First-principles data

V$_4$Zn$_5$ in I4/mmm, No. 139 by DFT-r2SCAN => elongation of the crystal's equilibrium form 1.08, equilibrium crystal shape (ECS) flatness 1, area fraction of the dominant facet family in the Wulff shape 30 %, Wulff-averaged surface energy 1.80 J/m2, formation energy of a 5 nm nanoparticle 0.110 eV/atom, sphericity (Wulff construction) 0.95
Zr3MnFe8 in R3m by DFT-r2SCAN => elongation of the crystal's equilibrium form 1, equilibrium crystal shape (ECS) flatness 1, area fraction of the dominant facet family in the Wulff shape 29 %, Wulff-averaged surface energy 2.37 J/m2, formation energy of a 5 nm nanoparticle 0.086 eV/atom, sphericity (Wulff construction) 0.98
BaZnBi$_2$ in I4/mmm, No. 139 by r2SCAN+rVV10 => elongation of the crystal's equilibrium form 1.03, equilibrium crystal shape (ECS) flatness 1, area fraction of the dominant facet family in the Wulff shape 42 %, Wulff-averaged surface energy 0.58 J/m2, formation energy of a 5 nm nanoparticle -0.479 eV/atom, sphericity (Wulff construction) 0.95
SrMnSbF in P4/nmm, No. 129 by r2SCAN+rVV10 => elongation of the crystal's equilibrium form 1, equilibrium crystal shape (ECS) flatness 1.3, Wulff-averaged surface energy 0.69 J/m2, formation energy of a 5 nm nanoparticle -1.939 eV/atom, proportion of the equilibrium crystal habit covered by {001} faces 0.0 %
α-Sn in Fd$\bar{3}$m, No. 227 by r2SCAN+rVV10 (remark: with most of the surface rearranged) => elongation of the crystal's equilibrium form 1, equilibrium crystal shape (ECS) flatness 1, Wulff-averaged surface energy 0.78 J/m2, formation energy of a 5 nm nanoparticle 0.209 eV/atom, sphericity (Wulff construction) 0.98, proportion of the equilibrium crystal habit covered by {001} faces 11.4 %; vs observed: Sn (I41/amd): mean surface energy 0.68 J/m² (at the melting point)
Zr5Co4Ni in P4/mmm by DFT-r2SCAN => elongation of the crystal's equilibrium form 1, equilibrium crystal shape (ECS) flatness 1.03, Wulff-averaged surface energy 1.91 J/m2, formation energy of a 5 nm nanoparticle -0.059 eV/atom, sphericity (Wulff construction) 0.93
ScCuGe in P-62m by DFT-r2SCAN => elongation of the crystal's equilibrium form 1, equilibrium crystal shape (ECS) flatness 1, area fraction of the dominant facet family in the Wulff shape 47 %, Wulff-averaged surface energy 1.543 J/m2, formation energy of a 5 nm nanoparticle -0.511 eV/atom, sphericity (Wulff construction) 0.95
rhombohedral LaNiO$_3$ by DFT-r2SCAN => elongation of the crystal's equilibrium form 1, equilibrium crystal shape (ECS) flatness 1, area fraction of the dominant facet family in the Wulff shape 45 %, Wulff-averaged surface energy 1.32 J/m2, formation energy of a 5 nm nanoparticle -2.369 eV/atom, sphericity (Wulff construction) 0.93